Computed values

When SnAl3Ga2Ba5 (P-6m2, hexagonal) is calculated with optB88-vdW, the DOS near E_F (about ±0.4 eV) is 0.461 states/eV per atom.
When CuAg7 (P-1, triclinic) is calculated with LDA (remark: doubtful: the k-mesh, or the interpolation on it, may be too coarse), the DOS near E_F (about ±0.4 eV) is 0.249 states/eV per atom.
When a neutral vacancy on the B sublattice (v_B) in VNbB (I4/mmm, tetragonal) (30-atom supercell) is calculated with r²SCAN+SOC, the DOS near E_F (about ±0.4 eV) is 0.495 states/eV per atom.
When Mo substituting for Nb (next to 2 C and 4 N) in TiNb3C2N2 (I4/mmm) (1 in 12) is calculated with r²SCAN+SOC, the DOS near E_F (about ±0.4 eV) is 0.424 states/eV per atom.
When a K substitutional on La (K_La) in Pd4ScLa2Sb3 (C222, orthorhombic) (1-in-6 replacement) is calculated with HSE, the DOS near E_F (about ±0.4 eV) is 0.365 states/eV per atom.
We ran r²SCAN on V substituting for Ni in Ni3In (P63/mmc) (1 in 18) and found that its DOS near E_F (about ±0.4 eV) is 0.929 states/eV per atom, its spin polarization near the Fermi level is -4.63 %, its total magnetic moment per cell is 1.518 μ_B and its largest on-site spin moment is 0.436 μ_B.
We ran r²SCAN+SOC on Ge substituting for In (site 3 of 3) in La3In5 (Cmcm) (1 in 20) and found that its DOS near E_F (about ±0.4 eV) is 0.629 states/eV per atom.
When an In substitutional on Au (In_Au) (site 1 of 3) in Au3BaGe (P4/nmm, tetragonal) (8.33% In doping) is calculated with vdW-DF3-opt2, the DOS near E_F (about ±0.4 eV) is 0.402 states/eV per atom.
We ran rMS-RPBEl on a B substitutional on C (B_C) (next to 6 V) in TaVCSi (P-3m1, trigonal) (1-in-8 replacement) and found that its DOS near E_F (about ±0.4 eV) is 0.408 states/eV per atom.
When a neutral vacancy on the Ta sublattice (V_Ta) (next to 8 Ta) in MoTa3 (Fm-3m, cubic) (32-atom supercell) is calculated with TPSS, the DOS near E_F (about ±0.4 eV) is 1.103 states/eV per atom.
We ran HSE on an Y substitutional on La (Y_La) (8-fold site) in La5Mg4Sr (P4/mmm, tetragonal) (1-in-20 replacement) and found that its DOS near E_F (about ±0.4 eV) is 0.914 states/eV per atom.
We ran r²SCAN on a Cu substitutional on Ru (Cu_Ru) in Ru2SrP2 (I4/mmm, tetragonal) (1-in-10 replacement) and found that its DOS near E_F (about ±0.4 eV) is 0.346 states/eV per atom.
When a neutral vacancy on the S sublattice (V_S) (next to 1 Hf and 2 Nb) in Nb2HfSnS8 (P2/m, monoclinic) (24-atom supercell) is calculated with v2-sregTM, the DOS near E_F (about ±0.4 eV) is 0.378 states/eV per atom.
We ran HISS on a neutral vacancy on the Ga sublattice (V_Ga) in GaY3N (Pm-3m, cubic) (40-atom supercell) and found that its DOS near E_F (about ±0.4 eV) is 0.506 states/eV per atom.
When NiPdSr2As4 (Pm, monoclinic) is calculated with GGA-PBEsol, the DOS near E_F (about ±0.4 eV) is 0.404 states/eV per atom.
When a neutral Zr-on-I antisite defect (Zr_I) (3-fold site) in Zr6BI12 (R-3, rhombohedral) (38-atom supercell) is calculated with HSE, the DOS near E_F (about ±0.4 eV) is 0.173 states/eV per atom.
We ran HSE on Pb substituting for Zr in ZrNb2CN2 (P-3m1) (1 in 4) and found that its DOS near E_F (about ±0.4 eV) is 0.279 states/eV per atom.
We ran HSE03 on Al2Zn4Ag3 (C2/m, monoclinic) and found that its DOS near E_F (about ±0.4 eV) is 0.274 states/eV per atom.
When an Au substitutional on Ag (Au_Ag) in AgPdY2 (Fm-3m, cubic) (1-in-8 replacement) is calculated with r²SCAN+SOC, the DOS near E_F (about ±0.4 eV) is 0.641 states/eV per atom.
When a neutral vacancy on the Ni sublattice (V_Ni) (site 2 of 3) in Ni2MgO4 (C2/m, monoclinic) (28-atom supercell) is calculated with GGA-PBEsol, the DOS near E_F (about ±0.4 eV) is 0.467 states/eV per atom, the spin polarization near the Fermi level is 33.97 %, the total magnetic moment per cell is 3.981 μ_B and the largest on-site spin moment is 1.190 μ_B.
When Cu3Ru4O12 (Im-3, cubic) is calculated with r²SCAN+rVV10, the DOS near E_F (about ±0.4 eV) is 0.653 states/eV per atom.
We ran r²SCAN+SOC on SnGdO (P4/nmm, tetragonal) (remark: doubtful) and found that its DOS near E_F (about ±0.4 eV) is 0.213 states/eV per atom.
We ran WC on a Sr substitutional on Ca (Sr_Ca) in CoFeCaC2 (I-4m2, tetragonal) (1-in-5 replacement) and found that its DOS near E_F (about ±0.4 eV) is 0.422 states/eV per atom.
We ran r²SCAN on OsLi2Cl6 (R-3, rhombohedral) and found that its DOS near E_F (about ±0.4 eV) is 0.347 states/eV per atom, its spin polarization near the Fermi level is -99.38 % and its largest on-site spin moment is 1.313 μ_B.
We ran r²SCAN+SOC on a neutral Hf-on-Zn antisite (site 2 of 2) in Hf4CuZn3 (P4/mmm) (32-atom cell) and found that its DOS near E_F (about ±0.4 eV) is 0.785 states/eV per atom.
We ran BEEF-vdW on an Al substitutional on Sb (Al_Sb) in Pd6Ge2Sb (P31m, trigonal) (1-in-6 replacement) and found that its DOS near E_F (about ±0.4 eV) is 0.211 states/eV per atom.
When TiWNb2C4 (R3m, rhombohedral) is calculated with r²SCAN, the DOS near E_F (about ±0.4 eV) is 0.343 states/eV per atom.
We ran MS1 on Au5Pd3Nb (Imm2, orthorhombic) and found that its DOS near E_F (about ±0.4 eV) is 0.632 states/eV per atom.
When a Cl substitutional on N (Cl_N) in PdBaN (P42/mmc, tetragonal) (1-in-8 replacement) is calculated with r²SCAN-L, the DOS near E_F (about ±0.4 eV) is 0.471 states/eV per atom.
We ran SOGGA on Pb substituting for Al (next to 5 Al, 4 Co and 1 Sc) in ScCo4Al8 (Immm) (1 in 16) and found that its DOS near E_F (about ±0.4 eV) is 0.704 states/eV per atom.
We ran r²SCAN on Sr3LaPd4As4 (C2/m) (remark: doubtful) and found that its DOS near E_F (about ±0.4 eV) is 0.442 states/eV per atom and its LaPdAs–SrPdAs mixing energy (P63/mmc endmembers as reference) is -7.038 meV per atom.
We ran HSEsol on a Ge substitutional on Al (Ge_Al) in AlNiSc (P31m, trigonal) (1-in-9 replacement) and found that its DOS near E_F (about ±0.4 eV) is 0.494 states/eV per atom.